Experiment gives bulk PbF2 (cubic, Fm-3m) a band gap of 5.0 eV. LDA predicts that the (111) surface plane of cubic lead(II) fluoride (10.2 Å thick film) has a theoretical VBM–CBM gap of 4.11 eV. PET-MAD-S 1.6 (machine-learned potential) predicts that orthorhombic ordered PdSi0.5Ge0.5 (space group Pmc2_1, No. 26) has a volume per atom of 15.5 Å^3/atom. Measurements on SiO2 (amorphous) find an ionisation energy of 9.4 eV. PBEsol predicts that the (0001) surface of alpha-quartz SiO2 (space group P3221) (5.5 Å film) has an ionisation energy of 8.27 eV. r2SCAN predicts that the (100) surface plane of orthorhombic ordered NbAs0.5P0.5 (space group Imm2, No. 44) (10.1 Å thick film) has a work function φ of 4.67 eV. Stillinger-Weber (force field) predicts that monoclinic ordered ZnSe0.5S0.5 (space group P2, No. 3) (remark: doubtful: it relaxed to a cell whose proportions differ from the given one's by over 8%) has a volume per atom of 20.1 Å^3/atom. r2SCAN gives the (110) surface of OsRuB4 (space group Pmm2) (9.7 Å film) a work function φ of 5.42 eV. PBEsol gives Al-site Zn (ZnAl) (site 1 of 3) in rhombohedral ordered Ga0.5Al1.5O3 (space group R3, No. 146) (sublattice concentration 1/12) a total magnetic moment per cell of 0.999 μB and a largest local spin magnetic moment μ_spin of 0.122 μB. r2SCAN predicts that the (100) surface of Al3In (space group I4/mmm) (8.4 Å film) has a density of states within about 0.2 eV of the Fermi energy of 0.442 states/eV per atom. r2SCAN predicts that the (001) surface plane of orthorhombic NbWTi2O8 (space group Immm, No. 71) (6.8 Å thick film) has a theoretical VBM–CBM gap of 0.00 eV. PBEsol gives the (100) surface plane of monoclinic Ti3Cr2N5 (space group C2/m, No. 12) (4.2 Å thick film) a mean nearest-neighbour distance of 1.859 angstrom, a slab thickness between the outermost nuclei of 3.260 angstrom and a shortest interatomic distance d_min of 1.760 angstrom. SevenNet-l3i5 (machine-learned potential) predicts that the (110) surface of rock-salt PbSe (space group Fm-3m) (13.1 Å film) has a surface energy per unit area of 0.26 J m-2. r2SCAN predicts that orthorhombic MgCdAl2In2S8 (space group Imm2, No. 44) has an average nearest-neighbor distance around Al (CN = 6) of 2.457 angstrom.